| compound | space group | case | theory | result |
|---|---|---|---|---|
| TaNb2VO10 | No. 6 | +2.4% uniaxial strain along [010], other dimensions held | GGA-PBE | average nearest-neighbor distance 1.843 Å; shortest Ta–X distance (X in the first shell) 1.849 Å; maximum first-shell bond length around tantalum 2.240 Å |
| VMoSe4 | No. 11 | on the lattice of WMoSe4 | PBE+D3(BJ) | average nearest-neighbor distance 2.505 Å; average distance from the V site to its 8 nearest neighbors 2.664 Å |